Calculations on an O vacancy near the Al₂O₃/In-terminated InP(001) interface (0.1 Å into the amorphous Al2O3 from interface 1, the upper cation-terminated (001) face of InP against Al2O3, at a site bonded to 1 Al + 2 In) with r²SCAN (remark: one site in one model; one charge is only metastable; includes a wider rearrangement of the stack; a charge may be bound only by the small cell; the same calculation in HSE06 missed its lab check) yield a Fermi level position above the InP VBM where the stable charge state changes between 0 and -1 of 1.45 eV and a Fermi level position above the InP VBM where the stable charge state changes between -1 and -2 of 1.76 eV.